Formula & Space group & Functional & Result \\
\hline
MnPa₂MoO₈ & I4̄m2 & r2SCAN+U & net magnetic moment μ 0.25 μB/atom \\
Ba₈IrAg₂ & C2/m & r2SCAN+rVV10 & iridium site moment 0.05 Bohr magnetons \\
Ca₂In₃Ga₂ & C2/m & r²SCAN & stiffness coefficient c44 19.7 GPa; stiffness coefficient c55 23.2 GPa; stiffness coefficient c66 23.9 GPa; stiffness coefficient c15 -3.6 GPa; stiffness coefficient c25 -0.4 GPa; stiffness coefficient c35 -2.2 GPa \\
Cr2C & Pnnm & r²SCAN & interband part of Im ε(ω) at a photon energy of 0.5 eV 16; interband part of Im ε(ω) at a photon energy of 0.75 eV 44; interband part of Im ε(ω) at a photon energy of 1 eV 48; interband part of Im ε(ω) at a photon energy of 1.25 eV 33; interband part of Im ε(ω) at a photon energy of 1.5 eV 31; interband part of Im ε(ω) at a photon energy of 2 eV 26 \\
TiV3O8 & Cc & r2SCAN+U & average QTAIM charge of Ti 2.35 e; average QTAIM charge of V 2.21 e; average QTAIM charge of O -1.12 e \\
Rb₃Cu₈S₆ & C2/m & r²SCAN & stiffness coefficient c44 15.9 GPa; stiffness coefficient c55 13.0 GPa; stiffness coefficient c66 18.2 GPa; stiffness coefficient c15 2.1 GPa; stiffness coefficient c25 3.4 GPa; stiffness coefficient c35 9.1 GPa \\
KHg₅Cl₁₁ & C2/m & r2SCAN+rVV10 & calculated bandgap 3.01 eV \\
CuPtS2 & Pmna & r²SCAN & Cu 3d partial density of states at the Fermi level per eV per Cu atom 0.35; Pt 5d partial density of states at the Fermi level per eV per Pt atom 0.15; S 3p partial density of states at the Fermi level per eV per S atom 0.29 \\
SrMg2Ga4Al & R-3m & r²SCAN & average QTAIM charge of Sr 1.35 e; average QTAIM charge of Mg 1.45 e; average QTAIM charge of Ga -1.20 e; average QTAIM charge of Al 0.55 e \\
Fe3PdP8 & P2/m & HSE06 & max abs(m) in Fe atomic spheres 0.80 Bohr magnetons \\
RbDyGeBr6 & P312 & r2SCAN+rVV10 & enthalpy of formation -1.58 eV/atom \\
Cs2PbUS4 & P2/m & r2SCAN+rVV10 & enthalpy of formation -1.47 eV/atom \\
Nb8Mo & I4/mmm & r²SCAN & average QTAIM charge of Nb 0.09 e; average QTAIM charge of Mo -0.69 e \\
BaPd₃Sn₂ & P6/mmm & r²SCAN & reflectivity (450 nm) 45 %; reflectivity (550 nm) 54 %; reflectivity (633 nm) 52 %; reflectivity (650 nm) 51 % \\
Ni₂ZnSi₂ & P3̄m1 & r²SCAN & bulk modulus 170 GPa \\
Ag2InBSe4 & I-4 & r²SCAN & Ag 4d electron count per atom (filled states) 9.9; mean energy of the filled silver 4d states measured from the valence band edge -3.35 eV; In 5s electron count per atom (filled states) 1.1; mean energy of the filled indium 5s states measured from the valence band edge -6.23 eV; In 5p electron count per atom (filled states) 1.6; B 2p electron count per atom (filled states) 2.3 \\